Crystal & Symmetry & Case & Theory & Result \\
\hline
AgCuZnGeTe4 & I-4, No. 82 & for T = 300 K & r2SCAN+rVV10 & κ_lat (a axis) 3.5 W m⁻¹ K⁻¹; lattice thermal conductivity along [010] 3.5 W m⁻¹ K⁻¹; phonon thermal conductivity parallel to c 2.8 W m⁻¹ K⁻¹ \\
alpha-Y2Si2O7 & - & for T = 600 K & r2SCAN meta-GGA & lattice contribution to the thermal conductivity 1.5 W m⁻¹ K⁻¹; lattice thermal conductivity without isotope scattering 1.5 W m⁻¹ K⁻¹; lattice thermal conductivity κ_L for 100 nm grains 1.5 W m⁻¹ K⁻¹; lattice thermal diffusivity (D_lat) 0.49 mm²/s; volumetric heat capacity at constant volume 3.06 MJ/(m³ K); heat-capacity-weighted phonon–phonon linewidth in per cent of frequency 4.4 \\